Mg2PbSnS4 (Pmm2) / MACE-MPA-0 (machine-learned potential) / lowest optical phonon at the zone centre (negative if imaginary): -71.29 cm⁻¹
SrAgCuZn (R3m) / DFT-PBEsol / formation energy: -0.15 eV/atom
ordered TaW0.5Mo0.5 (Fm-3m) / DFT (LDA) (remark: without LO-TO splitting) / highest zone-center phonon frequency: 225 cm-1
Cd2HgZnS4 (R3m) / DFT-PBEsol / volume: 23.4 Å³/atom
Mg2Ir2Al (Immm) / MACE-MPA-0 (machine-learned potential) / bulk modulus: 121 GPa
Li2SiS3 (Cc) / DFT-PBEsol / mean electron effective mass: 0.48 m_e
TaNb5S6 (P-31m), (0001) biaxial strain, ε = +2% / DFT-PBEsol (remark: doubtful) / energy relative to the unstrained cell: 11.07 meV/atom
Rb2NaInF6 (I4/m), (110) in-plane biaxial strain of +3.6%, no out-of-plane cell relaxation / DFT-r2SCAN (remark: doubtful) / lowest optical phonon at the zone centre (negative if imaginary): 25.42 cm⁻¹ / mean electronic relative permittivity: 2.037 / long-wavelength refractive index (mean over directions): 1.427